Simulation summary

[r²SCAN+rVV10] shorted FeCAP made of (001)-oriented Pca21 ZrO2 and (111)-oriented, titanium-terminated TiN electrodes, 8 cation planes thick, rock-salt TiN strained to fit the film, abrupt single-domain model, polarization counted from cubic fluorite, with 1/2 O removed and 1/2 N added for each outermost cation at its top interface, polarized away from the top interface, at the interface that the polarization points toward (remark: not checked against measurements; the film reconstructed here): density of atomic contacts across the interface between film-side O and electrode-side Ti = 22.5 per nm², shortest O(film)–Ti(electrode) distance = 2.01 angstrom, average O(film)–Ti(electrode) contact distance = 2.15 angstrom, density of atomic contacts across the interface between film-side Zr and electrode-side Ti = 23.8 per nm², shortest Zr(film)–Ti(electrode) distance = 2.74 angstrom, average Zr(film)–Ti(electrode) contact distance = 3.24 angstrom
[r²SCAN+rVV10] a shorted capacitor of polar (Pca21) Hf0.5Zr0.5O2 (001) between Ti-ended TiN(111) electrodes, 8 cation planes thick, ordered alloy, rock-salt TiN strained to fit the film, abrupt single-domain model, polarization counted from cubic fluorite, with Nb in place of all the outermost cations and 1/2 O added for each outermost cation at its top interface, polarized toward the top interface, at the interface that the polarization points toward (remark: not checked against measurements; the film reconstructed here): density of atomic contacts across the interface between film-side O and electrode-side Ti = 30.3 per nm², shortest O(film)–Ti(electrode) distance = 1.97 angstrom, average O(film)–Ti(electrode) contact distance = 2.13 angstrom, density of atomic contacts across the interface between film-side Nb and electrode-side Ti = 25.2 per nm², shortest Nb(film)–Ti(electrode) distance = 2.58 angstrom, average Nb(film)–Ti(electrode) contact distance = 3.18 angstrom